With r²SCAN+rVV10, we obtain for monoclinic (P21/c) HfO2 with La on 6.25% of the cation sites and compensating vacancies on 1.56% of the O sites, with the dopants filling adjacent cation planes in turn, normal to the polar phase's c axis (stress-free, Hf30La2O63 cell) an average Bader charge per La atom of 2.09 e, an average Bader charge per Hf atom of 2.72 e and an average Bader charge per O atom of -1.36 e.

Calculations on polar orthorhombic (Pca21) ZrO2 with La on 6.25% of the cation sites and Ta on 6.25% of the cation sites (stress-free, one quasi-random Zr28La2Ta2O64 cell) with r²SCAN+rVV10 yield an average Bader charge per La atom of 2.15 e, an average Bader charge per Zr atom of 2.69 e, an average Bader charge per Ta atom of 3.03 e and an average Bader charge per O atom of -1.34 e.

Calculations on La:Hf0.5Zr0.5O2 in the antipolar Pbca phase, 12.5 cation% La, with compensating V_O on 3.12% of O sites (cell and ions relaxed to zero stress, single Hf14Zr14La4O62 SQS cell) with r²SCAN+rVV10 yield an average Bader charge per La atom of 2.15 e, an average Bader charge per Hf atom of 2.72 e, an average Bader charge per Zr atom of 2.67 e and an average Bader charge per O atom of -1.36 e.

With r²SCAN+rVV10, we obtain for lanthanum-doped ZrO2, monoclinic P21/c polymorph, 6.25% cation-site substitution, 1.56% of O sites vacant as compensation (film constrained in plane to the (001) net of the polar phase, biaxially strained by -2%, own lowest-energy orientation, alloy modeled by one Zr30La2O63 SQS) an average Bader charge per La atom of 2.13 e, an average Bader charge per Zr atom of 2.67 e and an average Bader charge per O atom of -1.34 e.

With r²SCAN+rVV10, we obtain for Hf0.5Zr0.5O2 in the centrosymmetric orthorhombic Pbcn structure with lanthanum substituting for 12.5% of the cations and fluorine for 6.25% of the anions (cell and ions relaxed to zero stress, single Hf14Zr14La4O60F4 SQS cell) an average Bader charge per La atom of 2.18 e, an average Bader charge per Hf atom of 2.73 e, an average Bader charge per Zr atom of 2.69 e, an average Bader charge per F atom of -0.82 e and an average Bader charge per O atom of -1.35 e.

With r²SCAN+rVV10, we obtain for polar orthorhombic HfO2 (space group Pca2_1) with 6.25% of the cations replaced by La and 3.12% by Mo (cell and ions relaxed to zero stress, single Hf29La2MoO64 SQS cell) an average Bader charge per La atom of 2.15 e, an average Bader charge per Hf atom of 2.73 e, an average Bader charge per Mo atom of 2.84 e and an average Bader charge per O atom of -1.35 e.

With r²SCAN+rVV10, we obtain for monoclinic HfO2 of space group P21/c doped with La (6.25% of cation sites) and Al (6.25% of cation sites), compensated by vacancies on 3.12% of O sites (cell and ions relaxed to zero stress, single Hf28La2Al2O62 SQS cell) an average Bader charge per La atom of 2.14 e, an average Bader charge per Hf atom of 2.71 e, an average Bader charge per Al atom of 2.59 e and an average Bader charge per O atom of -1.38 e.

With r²SCAN+rVV10, we obtain for HfO2 (polar orthorhombic, Pca2_1) co-doped with La on 3.12% and Al on 3.12% of cation sites, with charge-compensating vacancies on 1.56% of the O sublattice (cell and ions relaxed to zero stress, single Hf30LaAlO63 SQS cell) an average Bader charge per La atom of 2.12 e, an average Bader charge per Hf atom of 2.73 e, an average Bader charge per Al atom of 2.59 e and an average Bader charge per O atom of -1.37 e.

Calculations on antipolar orthorhombic (Pbca) HfO2 with La on 12.5% of the cation sites and compensating vacancies on 3.12% of the O sites (stress-free, one quasi-random Hf28La4O62 cell) with r²SCAN+rVV10 yield an average Bader charge per La atom of 2.15 e, an average Bader charge per Hf atom of 2.72 e and an average Bader charge per O atom of -1.36 e.

Calculations on vacancy-compensated 12.5 cation% La-doped ZrO2 in the polar Pca21 structure (3.12% of O sites vacant, layer-by-layer dopant filling of adjoining cation planes stacked along a) (fully relaxed Zr28La4O62 supercell) with r²SCAN+rVV10 (remark: a more distorted form of the stress-free polar phase is lower) yield an average Bader charge per La atom of 2.15 e, an average Bader charge per Zr atom of 2.68 e and an average Bader charge per O atom of -1.35 e.

Calculations on lanthanum-doped HfO2, monoclinic P21/c polymorph, 12.5% cation-site substitution, 3.12% of O sites vacant as compensation (film constrained in plane to the (111) net of the polar phase, biaxially strained by +2%, own lowest-energy orientation, alloy modeled by one Hf28La4O62 SQS) with r²SCAN+rVV10 yield an average Bader charge per La atom of 2.14 e, an average Bader charge per Hf atom of 2.71 e and an average Bader charge per O atom of -1.36 e.

With r²SCAN+rVV10, we obtain for lanthanum-doped Hf0.75Zr0.25O2, monoclinic P21/c polymorph, 6.25% cation-site substitution, 1.56% of O sites vacant as compensation (cell and ions relaxed to zero stress, single Hf23Zr7La2O63 SQS cell) an average Bader charge per La atom of 2.13 e, an average Bader charge per Hf atom of 2.72 e, an average Bader charge per Zr atom of 2.67 e and an average Bader charge per O atom of -1.36 e.

With r²SCAN+rVV10, we obtain for nonpolar orthorhombic Pbcn HfO2 co-doped with 3.12 cat.% La and 3.12 cat.% Sc and charge-compensated by vacancies on 1.56% of the oxygen sites (cell and ions relaxed to zero stress, single Hf30LaScO63 SQS cell) an average Bader charge per La atom of 2.14 e, an average Bader charge per Hf atom of 2.73 e, an average Bader charge per Sc atom of 2.15 e and an average Bader charge per O atom of -1.37 e.

Calculations on tetragonal (P42/nmc) Hf0.5Zr0.5O2 with La on 3.12% of the cation sites, Sc on 3.12% of the cation sites and compensating vacancies on 1.56% of the O sites (stress-free, one quasi-random Hf15Zr15LaScO63 cell) with r²SCAN+rVV10 (remark: the tetragonal cell is distorted, and is tetragonal only on average) yield an average Bader charge per La atom of 2.15 e, an average Bader charge per Hf atom of 2.73 e, an average Bader charge per Zr atom of 2.69 e, an average Bader charge per Sc atom of 2.13 e and an average Bader charge per O atom of -1.36 e.

With r²SCAN+rVV10, we obtain for polar o-ZrO2 co-doped with cation-site La (3.12%) and anion-site F (1.56%) (cell and ions relaxed to zero stress, single Zr31LaO63F SQS cell) an average Bader charge per La atom of 2.17 e, an average Bader charge per Zr atom of 2.69 e, an average Bader charge per O atom of -1.34 e and an average Bader charge per F atom of -0.81 e.

With r²SCAN+rVV10, we obtain for polar orthorhombic Hf0.5Zr0.5O2 (space group Pca2_1) with 3.12% of the cations replaced by La and 3.12% by Ta (cell and ions relaxed to zero stress, single Hf15Zr15LaTaO64 SQS cell) an average Bader charge per La atom of 2.15 e, an average Bader charge per Hf atom of 2.73 e, an average Bader charge per Zr atom of 2.69 e, an average Bader charge per Ta atom of 3.04 e and an average Bader charge per O atom of -1.35 e.

Calculations on monoclinic ZrO2 of space group P21/c doped with La (3.12% of cation sites) and Ga (3.12% of cation sites), compensated by vacancies on 1.56% of O sites (cell and ions relaxed to zero stress, single Zr30LaGaO63 SQS cell) with r²SCAN+rVV10 yield an average Bader charge per La atom of 2.13 e, an average Bader charge per Zr atom of 2.68 e, an average Bader charge per Ga atom of 2.02 e and an average Bader charge per O atom of -1.34 e.

Calculations on lanthanum-doped Hf0.5Zr0.5O2, monoclinic P21/c polymorph, 6.25% cation-site substitution, 1.56% of O sites vacant as compensation (film constrained in plane to the (001) net of the polar phase, biaxially strained by +1%, own lowest-energy orientation, alloy modeled by one Hf15Zr15La2O63 SQS) with r²SCAN+rVV10 yield an average Bader charge per La atom of 2.14 e, an average Bader charge per Hf atom of 2.72 e, an average Bader charge per Zr atom of 2.68 e and an average Bader charge per O atom of -1.35 e.